First-principles data

According to WC, VAu3Cu2 [P4/mmm, tetragonal] (remark: not the ground state; doubtful) has a density of states within about 0.2 eV of the Fermi level of 0.666 states/eV per atom.
At the LDA (VWN) level, ScNi4Cu [F-43m] shows a density of states within about 0.2 eV of the Fermi level of 1.047 states/eV per atom.
According to r2SCAN, Mg6PtGa2 [P-62m, hexagonal] has a density of states within about 0.2 eV of the Fermi level of 0.316 states/eV per atom.
At the HSE06 level, Pt6AgSb [Fm-3m] shows a density of states within about 0.2 eV of the Fermi level of 0.486 states/eV per atom, a shear modulus (Hill average) of 52.70 GPa, a Young's modulus (Hill average) of 146.5 GPa, an elastic constant C11 of 273.7 GPa, an elastic constant C12 of 197.1 GPa and an elastic constant C44 of 65.24 GPa.